Computed values

indium-doped ZrO2 in the polar Pca2_1 phase, In on 6.25% of cation sites with compensating V_O on 1.56% of O sites, (111) layer biaxially strained by +2%, one Zr30In2O63 quasirandom cell, no configurational averaging; r²SCAN+rVV10; Born effective charge Z* of In (average) 3.63 e; Born effective charge Z* of Zr (average) 5.34 e; Born effective charge Z* of O (average) -2.66 e
polar orthorhombic (Pca21) HfO2 with In on 6.25% of the cation sites and compensating vacancies on 1.56% of the O sites, (111) film at 0% biaxial strain, one quasi-random Hf30In2O63 cell; r²SCAN+rVV10; Born effective charge Z* of In (average) 3.61 e; Born effective charge Z* of Hf (average) 5.17 e; Born effective charge Z* of O (average) -2.58 e